DFT results

[PBEsol] InGa6AlN8 (space group Pm): theoretical maximum bandgap in the neighbourhood of the Fermi energy = 1.460 eV, theoretical HOMO-LUMO energy gap ΔEHL = 1.460 eV